DFT results

Ag4CdHgSn2S4Se4 (P1, #1) was studied in PET-MAD-S 1.6 (machine-learned potential), where its energy of mixing from Ag2CdSnS2Se2 and Ag2HgSnS2Se2 in the C2 structure equals 0.087 meV/atom.